Simulation summary

We ran DFT-r2SCAN on the (111) surface of Ni6OsPt8Zn [I4/mmm] and found that its adsorption energy of whole H2O in r2SCAN is -0.61 eV. When Pb2MgCl6(0001) surface [No. 147] is calculated with r²SCAN+rVV10, the surface energy is 0.15 J/m². When Zn3Al4O9 [No. 15] is calculated with DFT-HSE06, the net magnetic moment is 0.00 μB per atom. When ZrNbSe [No. 129] is calculated with DFT-r2SCAN, the volume is 20.8 Å³ per atom. When Zn5Ga10Ge5As6P14 [No. 1] is calculated with DFT-r2SCAN, the net magnetic moment is 0.00 μB per atom. We ran DFT-r2SCAN on K3Au2In5(110) surface [No. 72] and found that its work function is 1.93 eV. We ran DFT-r2SCAN on ZrSi2-type HfGe2(131) surface and found that its work function is 4.39 eV. When GaAl7N8 [No. 8] is calculated with DFT-r2SCAN, the density is 3.65 g/cm³, the energy above competing phases is 3 meV/atom and the cohesive energy is 5.65 eV/atom. When AlGeSe [No. 166] is calculated with HSE06+D3, the formation energy is -0.54 eV per atom. When Ca3Mo2Si3O12 [No. 230] is calculated with r²SCAN+U, the volume is 11.6 Å³ per atom. When NiV3O9 [P-1] is calculated with DFT-HSE06, the computed band gap is 2.32 eV. We ran r²SCAN+rVV10 on Ba2La2GeS3 [Pmma] and found that its density is 4.96 g/cm³, its energy above competing phases is 54 meV/atom, its cohesive energy is 5.32 eV/atom and its states at Fermi level is 0.12 per eV per atom. When AgInSnSe2S2 [No. 74] is calculated with r²SCAN+rVV10, the computed band gap is 0.66 eV. When AcTaO4(100) surface [No. 14] is calculated with DFT-r2SCAN, the surface energy is 0.73 J/m². We ran r²SCAN+rVV10 on CsK3Si2As4 [C2/m] and found that its net magnetic moment is 0.00 μB per atom. We ran DFT-r2SCAN on K5Pt2H2S4O12ICl4 [No. 8] and found that its formation energy is -1.45 eV per atom.